| formula | space group | system | method | remark | result |
|---|---|---|---|---|---|
| clean Ir(111) | - | surface Ir atom (bonded to 9 Ir, and to N of the adsorbate; 0.1 Å above the adsorbate-free surface's top heavy atom) beside reacted SiH2(NEt2)2 (split into C8H20N2Si (on Ir) and 2 × H (on Ir)), 0.63 nm⁻² coverage | r2SCAN+rVV10 | other products may be lower | shortest bond length Ir-Ir 2.69 Å; longest bond length Ir-Ir 2.81 Å; bond length Ir-N (to the adsorbate) 2.27 Å |
| amorphous InGaZnO4 (a-InGaZnO4) | - | Ga atom (with a share of the trapped electrons; neighbours O at 1.84, 1.97 and 2.02 Å; nearest metal Zn at 2.58 Å; 1.48 Å from the defect) at an O vacancy with one H 2.3 Å away (charge -1; as H on metal; the missing O was bonded to 1 In and 2 Ga; the metals nearest to the vacant site are Ga at 1.5 Å, Zn at 1.6 Å, Zn at 2.3 Å, Ga at 2.5 Å and Ga at 3.0 Å) | LAK ΔSCF on r2SCAN geometries | not checked against measurements; a learned potential made the glass; metals trap two of the electrons, and in HSE06 such forms are almost never as stable as charge +1; without the cell's charged background, about 0.2 eV higher per unit of positive charge | core-level Ga 2p binding-energy shift (relative to its element's mean in the defect-free film) -0.53 eV |
| α-SiO2 (cristobalite) (101) functionalized with 4.9 NH2 groups per nm² | - | etch step (*O)SiF3 + HF(g) → *OH + SiF4(g) (HF breaking the last Si-O back bond; once the site has reacted with 2 HF), cell area 1.63 nm² | HSE06-D3(BJ)//r2SCAN+rVV10 with a CCSD(T) cluster correction | not checked against measurements; a better way to the gas may need less; the surface is metastable, as it has a lower form | desorption energy of the gaseous product 0.43 eV |
| rutile O2Sn | P42/mnm | Sb_Sn-Zn_Sn pair, minimum-energy configuration at every charge state | DD-r2SCAN | the supercell may bias an open shell's anisotropy; not checked against measurements | lowest principal value of the elastic dipole (positive if it expands the crystal) (charge 0) -6.3 eV; middle principal value of the elastic dipole (positive if it expands the crystal) (charge 0) -3.7 eV; highest principal value of the elastic dipole (positive if it expands the crystal) (charge 0) 4.2 eV |
| reaction Ni(CH2CHCH2)(Cp)* → Ni(CH2CHCH)(Cp)* + H* on Ni-terminated δ-Ni2Si(100) (axes b < a < c) precovered with 22.9 Ni per nm² | - | supercell area of 1.05 nm² | harmonic transition-state theory on rev-vdW-DF2 | this method missed its lab check on clean surfaces' barriers; an adsorbate's ring lies on the surface, and has nearly left its metal; an adsorbed state may be short-lived; the barrier may be too high, as the path starts above the reactants' lowest state; the program warned about an electronic state; may be too fast, as any rise to the separated fragments isn't counted | log10 of the forward rate constant in s⁻¹ (200 °C) 9.8; log10 of the forward rate constant in s⁻¹ (300 °C) 10.2; log10 of the forward rate constant in s⁻¹ (400 °C) 10.6 |
| sphalerite TeZn | - | Co_Zn center, spin-polarized, total moment 3 μB at charge state 0 and 2 μB at charge state -1 | DD-r2SCAN | - | mass-weighted displacement ΔQ between the charge states (0/-1) 2.70 amu^½ Å; largest displacement of an atom between the charge states (0/-1) 0.13 Å |
| amorphous In-Ga oxide (In:Ga = 1:2) | - | O atom (bonded to 3 Ga; 3.01 Å from the defect) at an O vacancy holding two H (charge +2; as one H on metal and a hydroxyl; the missing O was bonded to 1 In and 2 Ga; nearest metals Ga at 1.9 Å, In at 2.2 Å, Ga at 2.5 Å, Ga at 2.8 Å and Ga at 3.6 Å) | DFT (r2SCAN) | not checked against measurements; a learned potential made the glass; without the cell's charged background, about 0.2 eV higher per unit of positive charge; with the core hole its sign may differ | initial-state O 1s binding-energy shift (relative to its element's mean in the defect-free film) 0.84 eV; initial-state O 1s binding-energy shift (relative to the same atom without the defect) 0.49 eV |
| Ti2N | P42/mnm | S migration by the interstitial mechanism, at rest S takes a site of N and pushes that atom out, at the highest saddle for diffusion along [001], S next to 8 Ti and 4 N | DFT (r2SCAN) | - | shortest S-Ti distance 2.24 Å; shortest S-N distance 2.70 Å; distance of S from the nearest ideal Ti site 1.93 Å; length of S's hop 1.51 Å |
| hydroxylated α-Al2O3(0001) (15.3 bridging OH/nm²) | - | band of the Al-O stretch of OH bonded to two Al (one mode per cell) at the reacting site after the step O-H* + O-SiMe2(NMe2)* → (O)2SiMe2* + HNMe2 (earlier: SiMe2(NMe2)2 binds at O-H and loses NMe2 as HNMe2), 1.4 nm² surface cell | rev-vdW-DF2 | such values missed their lab check in r2SCAN+rVV10; the product may have lower forms; less sure, as it couples to atoms that were held | harmonic wavenumber 647 cm-1 |
| beta-Ga2O3 | - | Ca_Ga-Zn_Ga pair, minimum-energy configuration at every charge state | DD-r2SCAN | the pair may not be bound; not checked against measurements | relaxation volume (charge -2, Fermi level at the valence band top) 16.0 Å³; relaxation volume (charge -2, Fermi level at the conduction band bottom) 1.6 Å³; slope of the formation energy with tensile biaxial strain in the (001) plane (charge -2, Fermi level at the valence band top) -306 meV/%; slope of the formation energy with tensile strain under uniaxial stress along [100] (charge -2, Fermi level at the valence band top) -63 meV/% |
| Al3Nb | I4/mmm | P at a vacancy trap on the Al sublattice, minimum-energy V_Al site, local environment of P: 8 Al, 4 Nb | RPBE on rescaled r2SCAN geometries | not checked against measurements; includes the vacancy's move to another kind of site | binding energy of interstitial P to the vacancy (positive if they attract, without zero-point energy) 5.18 eV; binding energy of interstitial P to the vacancy (positive if they attract, with zero-point energy from r2SCAN) 5.21 eV |
| gaseous GaCl2(iPr-amd) | - | name: dichloro(N,N'-diisopropylacetamidinato)gallium | binary-encounter-Bethe (BEB) theory on G0W0 levels//ωB97X-D3(BJ) | this method missed its lab check | peak total electron-impact ionization cross section 35.5 Å² |
| reaction MoCp2Cl2* → MoCpCl2* + (Cp)* on Mo(110) precovered with 14.3 Al per nm² | - | supercell area of 1.75 nm² | rev-vdW-DF2 | this method missed its lab check on clean surfaces' barriers; the clean surface's value is doubtful; the clean surface was searched harder than the layer; only an estimate, as no saddle converged; it binds differently on the clean surface | energy of the transition state less that on the clean surface, both relative to the gas 2.69 eV |
| substitutional H on the O site in an a-HfO2/a-SiO2 stack between TiN(001) electrodes with an excess of 1.7 O per nm² | - | site 2.1 Å from the electrode's outer plane (interface 2, amorphous SiO2), 1 Si + 1 Ti neighbours, 8.6×10¹³ /cm² | LAK | one site in one model | number of Bader electrons that the electrode gains from the defect 0.53; Bader charge of the H atom -0.75 e |
| non-crystalline In-Ga oxide of metal composition In:Ga = 1:5 | - | O atom (bonded to 3 Ga; 3.42 Å from the defect) at interstitial H (charge +1; as a hydroxyl; nearest metals Ga at 2.5 Å, Ga at 2.6 Å, In at 2.8 Å, Ga at 2.8 Å and Ga at 2.8 Å) | DFT (r2SCAN) | not checked against measurements; a learned potential made the glass; includes a lasting rearrangement of the glass; without the cell's charged background, about 0.2 eV higher per unit of positive charge; with the core hole its sign may differ | initial-state O 1s binding-energy shift (relative to its element's mean in the defect-free film) 0.47 eV; initial-state O 1s binding-energy shift (relative to the same atom without the defect) 0.11 eV |
| an O vacancy with added N near the interface of amorphous Al2O3 on β-Ga2O3(-201) | - | 1.1 Å into the amorphous Al2O3 from interface 1 | TASK | one site in one model; the same calculation in HSE06 missed its lab check | transition level above valence band of β-Ga2O3 (0/-1) 2.36 eV |